{"compound": "RhLiAgNaH6", "space_group": "P3m1, trigonal", "method": "PET-OMat-S (machine-learned potential)", "remark": "doubtful: the cell and its end members may not have kept one structure", "ΔE_mix vs. P-3m1 Na2LiRhH6 and P-3m1 Ag2LiRhH6 [meV atom⁻¹]": 7.709}